Calculated properties

According to r²SCAN, HfZr₃Ir₄Sn₄ in Pm has an average distance from Hf to its 8 nearest neighbors of 2.939 Å and an average distance from Zr to its 8 nearest neighbors of 2.956 Å.

At the HSE06+D3 level, Hf3ZrSe12 in Cm shows an average distance from Hf to its 8 nearest neighbors of 2.747 Å and an average distance from Zr to its 8 nearest neighbors of 2.764 Å.

At the r²SCAN level, Hf₃Zr₃Fe₈In₂ in Cm shows an average distance from Hf to its 8 nearest neighbors of 2.678 Å and an average distance from Zr to its 8 nearest neighbors of 2.706 Å.

According to r²SCAN, HfZr₃Ni₂Ge₂Si₂ in Cm has an average distance from Hf to its 8 nearest neighbors of 2.863 Å and an average distance from Zr to its 8 nearest neighbors of 2.835 Å.